Calculated properties

formula & space group & system & theory & remark & result \\
\hline
Sr2CaPbTe4 & P2/m & +1% uniaxial strain along [001] & r²SCAN & - & energy relative to the unstrained structure 0.541 meV atom⁻¹; longitudinal stress in uniaxial tension (+) or compression (−) 0.486 GPa \\
BeZnO2 & I-42d & +1% biaxial strain in the (100) plane & r²SCAN & - & energy relative to the unstrained structure 1.224 meV atom⁻¹; direction-averaged in-plane stress σ$_{ip}$ (positive for tension) 2.299 GPa \\
Mo$_{2}$Ag$_{2}$Cu & I4mm & uniaxially strained by +2.4% along [001], zero transverse strain & MACE-MPA-0 (machine-learned potential) & - & energy relative to the unstrained structure 4.860 meV atom⁻¹; longitudinal stress in uniaxial tension (+) or compression (−) 4.034 GPa \\
Ta$_{2}$TiCo$_{9}$ & P-3m1 & (0001) biaxial strain, ε = +3% & EAM (force field) & - & energy relative to the unstrained structure 23.18 meV atom⁻¹; direction-averaged in-plane stress σ$_{ip}$ (positive for tension) 9.345 GPa \\
Ga$_{3}$AlP$_{4}$ & R3m & uniaxially strained by -2.4% along [0001], zero transverse strain & PET-MAD-S 1.6 (machine-learned potential) & - & energy relative to the unstrained structure 6.078 meV atom⁻¹; longitudinal stress in uniaxial tension (+) or compression (−) -4.123 GPa \\
monoclinic GaTe & C2/m & +4.5% strain applied along the [010] axis & r2SCAN+D3(BJ) & - & energy relative to the unstrained structure 11.72 meV atom⁻¹; longitudinal stress in uniaxial tension (+) or compression (−) 2.632 GPa \\
MgZn4Se3Te2 & R3m & -1% biaxial strain in the (0001) plane & r2SCAN+rVV10 & - & energy relative to the unstrained structure 1.756 meV atom⁻¹; direction-averaged in-plane stress σ$_{ip}$ (positive for tension) -1.123 GPa \\
CaO & - & shear strain of +5.4% between the [110] and [001] directions & rigid-ion Morse (force field) & - & energy relative to the unstrained structure 5.648 meV atom⁻¹; tangential stress 2.467 GPa \\
Ga$_{5}$N$_{2}$As$_{2}$Sb & R3m & (0001) biaxial strain, ε = +1% & SevenNet-0 (machine-learned potential) & - & energy relative to the unstrained structure 1.226 meV atom⁻¹; direction-averaged in-plane stress σ$_{ip}$ (positive for tension) 1.004 GPa \\
GeSi3 & P-4m2 & +1.5% biaxial strain in the (001) plane, other dimensions held & optPBE-vdW & - & energy relative to the unstrained structure 5.356 meV atom⁻¹; direction-averaged in-plane stress σ$_{ip}$ (positive for tension) 2.652 GPa \\
O1-NiO$_{2}$ & - & shear strain of +4.5% between the [11-20] and [0001] directions & LDA+U & doubtful: it relaxed to a cell whose proportions differ from the given one's by over 8% & energy relative to the unstrained structure 1.134 meV atom⁻¹; tangential stress 0.899 GPa \\
AlP & P4$_{2}$/mnm & (100) biaxial strain, ε = +1% & GFN1-xTB (tight binding) & - & energy relative to the unstrained structure 1.369 meV atom⁻¹; direction-averaged in-plane stress σ$_{ip}$ (positive for tension) 0.980 GPa \\
chalcopyrite MgSiP$_{2}$ & I-42d & uniaxially strained by +2% along [110], zero transverse strain & r²SCAN & - & energy relative to the unstrained structure 3.427 meV atom⁻¹; longitudinal stress in uniaxial tension (+) or compression (−) 2.601 GPa \\
BaSnF6 & R-3m & +2% uniaxial strain along [11-20] & GGA-PBEsol & - & energy relative to the unstrained structure 1.072 meV atom⁻¹; longitudinal stress in uniaxial tension (+) or compression (−) 1.117 GPa \\
Li$_{2}$O & P4$_{2}$/mnm & (110) biaxial strain, ε = -1.2% & PET-OMat-S (machine-learned potential) & - & energy relative to the unstrained structure 1.753 meV atom⁻¹; direction-averaged in-plane stress σ$_{ip}$ (positive for tension) -2.483 GPa \\
InGaZnO$_{4}$ & R3m & -1.5% strain applied along the [1-100] axis & r²SCAN & - & energy relative to the unstrained structure 1.365 meV atom⁻¹; longitudinal stress in uniaxial tension (+) or compression (−) -2.473 GPa \\
BaCu$_{2}$O$_{2}$ & I4$_{1}$/amd & shear strain of +2.25% between the [001] and [100] directions & r²SCAN & - & energy relative to the unstrained structure 0.483 meV atom⁻¹; tangential stress 0.417 GPa \\
Co2Fe3 & C2/m & +1.2% biaxial strain in the (001) plane & MEAM (force field) & - & energy relative to the unstrained structure 3.957 meV atom⁻¹; direction-averaged in-plane stress σ$_{ip}$ (positive for tension) 4.453 GPa \\
half-Heusler HfPdSn & F-43m & +2.4% biaxial strain in the (111) plane, other dimensions held & PET-OMat-S (machine-learned potential) & - & energy relative to the unstrained structure 20.14 meV atom⁻¹; direction-averaged in-plane stress σ$_{ip}$ (positive for tension) 5.953 GPa \\
2H-WSe$_{2}$ & - & shear strain of +4.5% between the [1-100] and [11-20] directions & r2SCAN+D3(BJ) & - & energy relative to the unstrained structure 10.50 meV atom⁻¹; tangential stress 3.633 GPa \\
Mg2Cd2SSe3 & P3m1 & +2% biaxial strain in the (11-20) plane, other dimensions held & DFT-LDA & - & energy relative to the unstrained structure 7.395 meV atom⁻¹; direction-averaged in-plane stress σ$_{ip}$ (positive for tension) 2.222 GPa \\
CuAl & Pm-3m & (001) biaxial strain, ε = +0.8% & HISS & doubtful & energy relative to the unstrained structure 0.387 meV atom⁻¹ \\
Li2CaMgBr4Cl2 & P1 & +2% uniaxial strain along [010] & r²SCAN & - & energy relative to the unstrained structure 1.103 meV atom⁻¹; longitudinal stress in uniaxial tension (+) or compression (−) 0.714 GPa \\
Ba$_{3}$Sr$_{4}$O$_{7}$ & Immm & -1.2% strain applied along the [001] axis & SevenNet-0 (machine-learned potential) & - & energy relative to the unstrained structure 0.838 meV atom⁻¹; longitudinal stress in uniaxial tension (+) or compression (−) -1.145 GPa \\